crystal  case  functional  remark  log10 of the forward rate constant in s⁻¹ (200 °C)  log10 of the forward rate constant in s⁻¹ (300 °C)  log10 of the forward rate constant in s⁻¹ (400 °C)  log10 of the backward rate constant in s⁻¹ (300 °C, per site at unit coverages)
reaction SiCl₄* → SiCl₃* + Cl* on Ni-terminated δ-Ni₂Si(100) (axes b < a < c) precovered with 2.9 PF₃ per nm²  slab area 1.05 × 10⁻¹⁴ cm² per cell  harmonic transition-state theory on r2SCAN+rVV10//rev-vdW-DF2  the same calculation in rev-vdW-DF2 missed its lab check on clean surfaces' barriers; the layer rearranges into a higher form than its reference, and a lower one may exist; the saddle is mainly another motion than the bond's breaking  6.8  7.7  8.4  -4.4